Calculated properties

formula	space group	case	theory	distance from niobium to the furthest atom in its first coordination sphere [Å]	volumetric strain [%]
VNbCN	C2/m, monoclinic	at 9 GPa	r2SCAN meta-GGA	2.194	-2.832
TaNb10	C2/m	at 15 GPa	r2SCAN meta-GGA	2.805	-7.133